First-principles data

| crystal | symmetry | method | computed electronic band gap [eV] |
|---|---|---|---|
| Na2Te | Fm-3m | rev-vdW-DF2 | 2.02 |